Calculated properties

According to AM05, fluorite-type CoSi₂ in No. 225 (+4.5% shear deformation between [110] and [001]) has an electronic density of states near the Fermi level (within about 0.2 eV) of 0.350 states/eV per atom and a mean carrier speed at the Fermi energy of 7.238 10⁵ m/s.
At the Stillinger-Weber (force field) level, zinc-blende CdS in No. 216 (+1.5% shear deformation between [110] and [001]) shows an energy relative to the unstrained structure of 0.813 meV atom⁻¹ and a shearing stress of 0.698 GPa.
According to HSEsol, Rh₂In₂Sn in No. 164 (+3% biaxial strain in (0001), no Poisson relaxation) has a computed bandgap of 0.00 eV.
At the DFT-PBEsol level, ordered W₀.₅Mo₀.₅Si₂ in No. 129 shows a ΔHf of -0.53 eV per atom.